Task: estimate the PET-MAD-S 1.6 (machine-learned potential) result for SnP [I4mm] (-3% (001) biaxial strain).
Answer: total energy per atom referenced to zero strain 26.93 meV per atom and mean in-plane stress (negative in compression) -6.845 GPa

Q: What does ADP (force field) give for hcp Cu [P63/mmc] (+2.4% biaxial strain in the (11-20) plane, other dimensions held)?
A: The total energy per atom referenced to zero strain is 11.78 meV per atom and the mean in-plane stress (negative in compression) is 6.338 GPa.

Task: estimate the PBEsol result for Ba2MnVO6 [Pmm2] (-1.5% (001) biaxial strain) (remark: doubtful).
Answer: total energy per atom referenced to zero strain 4.905 meV per atom

Q: What does r2SCAN give for HfZr2TiO8 [Cm] (uniaxially strained by -1.2% along [100])?
A: The total energy per atom referenced to zero strain is 0.710 meV per atom and the uniaxial stress σ (positive in tension) is -1.340 GPa.

Q: What does r2SCAN give for K3TaNb2O9 [Amm2] (+4.5% (100) biaxial strain, out-of-plane dimension fixed)?
A: The total energy per atom referenced to zero strain is 31.47 meV per atom and the mean in-plane stress (negative in compression) is 7.319 GPa.

Task: estimate the LDA result for Hf3S4Se2 [P-3m1] (+2% biaxial strain in the (0001) plane).
Answer: total energy per atom referenced to zero strain 6.855 meV per atom and mean in-plane stress (negative in compression) 2.804 GPa

Task: estimate the PET-MAD-S 1.6 (machine-learned potential) result for layered LiTiO2 [R-3m] (-0.8% uniaxial strain along [1-100]).
Answer: total energy per atom referenced to zero strain 0.374 meV per atom and uniaxial stress σ (positive in tension) -1.749 GPa

Q: What does PET-OMAD-S (machine-learned potential) give for hcp Rh (uniaxially strained by -1% along [0001])?
A: The total energy per atom referenced to zero strain is 1.315 meV per atom and the uniaxial stress σ (positive in tension) is -3.207 GPa.

Task: estimate the PBEsol result for FeNiB2 [Pmn2_1] (+1% (001) biaxial strain).
Answer: total energy per atom referenced to zero strain 2.453 meV per atom and mean in-plane stress (negative in compression) 5.001 GPa

Q: What does GFN1-xTB (tight binding) give for CoNi3Si8 [Cmmm] (+3% (001) biaxial strain)?
A: The total energy per atom referenced to zero strain is 8.513 meV per atom and the mean in-plane stress (negative in compression) is 3.257 GPa.

Q: What does PBE+D3(BJ) give for Bi3SbSTe5 [P1] (shear strain of +2.25% between the [010] and [100] directions) (remark: doubtful: it relaxed to a cell whose proportions differ from the given one's by over 8%)?
A: The total energy per atom referenced to zero strain is 1.413 meV per atom and the τ_shear is 0.626 GPa.

Task: estimate the PBEsol result for Cs2NaInCl6 [Fm-3m] (-1.6% (001) biaxial strain).
Answer: total energy per atom referenced to zero strain 2.746 meV per atom and mean in-plane stress (negative in compression) -0.879 GPa